Simulation summary

## gas-phase MoH₂Cl₂ fragmenting into MoHCl₂ and atomic hydrogen
CCSD(T)//ωB97X-D3(BJ) results
remark: not checked against measurements
dissociation energy at 0 K: 2.49 eV

## bond breaking in a free TaI molecule to give neutral Ta and I atoms
B2GP-PLYP-D3(BJ)//ωB97X-D3(BJ) results
remark: not checked against measurements; includes a large, rough spin-orbit shift; a ground state's spin is unsure; an atom's spin-orbit lowering may be too small
dissociation energy at 0 K: 2.49 eV

## the gas-phase dissociation Ir(CO)(PH3) → Ir(PH3) + CO
B2GP-PLYP-D3(BJ)//ωB97X-D3(BJ) results
remark: not checked against measurements
dissociation energy at 0 K: 2.50 eV

## gas-phase dissociation SiCpCl2 → SiCl2 + Cp
ωB97M-V//ωB97X-D3(BJ) results
remark: not checked against measurements
dissociation energy at 0 K: 1.10 eV